1. Hf2TiCN2 (No. 156), neutral vacancy on the Ti sublattice, supercell size: 24 atoms, reference: pure elements: DFT-r2SCAN formation energy 4.44 eV
2. Cs3TaO8 (I-42m), F substituting for O (site 1 of 2), 1 in 16: WC calculated widest gap near the Fermi level 1.951 eV, calculated gap between filled and empty levels 0.356 eV
3. AlGaB3N2P3 (No. 8): MACE-MPA-0 (machine-learned potential) formation energy -0.22 eV/atom
4. TiVSi4 (No. 38): PET-OMat-S (machine-learned potential) volume 13.7 Å³/atom
5. Ge2SeTe (No. 11), atomically thin sheet, 1 layer thick: rev-vdW-DF2 formation energy -0.09 eV/atom
6. VSn2MoO8 (Imm2): DFT (LDA) volume 11.3 Å³/atom
7. Cs4Bi2AsCl3 (No. 8): DFT-r2SCAN (remark: doubtful: the gap is so narrow that the bands may be inverted) hole mass (harmonic mean over directions) 4.284 m_e
8. In3GaAl4P6As2 (No. 8): GFN1-xTB (tight binding) shear modulus (Hill average) 27.39 GPa, Young's modulus (Hill average) 72.48 GPa, highest zone-centre vibration of the computed cell 396.6 cm⁻¹, Poisson's ratio (Hill average) 0.323, Vickers hardness (empirical estimate) 4.135 GPa, longitudinal speed of sound in a polycrystal 5.225 km/s
9. AlB2-type YB2 (P6/mmm), neutral C interstitial, under -1% of biaxial strain in the (0001) plane, 36-atom cell: DFT-PBE largest shift of a host atom 0.464 Å
10. GaF3 (No. 167), S at the F position, dopant: S, 16.7%: DFT-PBEsol lattice constant c 13.63 Å, mean distance from the doped site to its 2 nearest neighbours 2.311 Å, change in volume per atom 14.91 %
11. InSb3S6 (Cm), neutral S-on-Sb antisite (site 2 of 3), 30-atom cell: PBE+D3(BJ) calculated gap between filled and empty levels 0.000 eV
12. Al5PAs4 (No. 82): DFT-PBEsol calculated widest gap near the Fermi level 1.345 eV, calculated gap between filled and empty levels 1.345 eV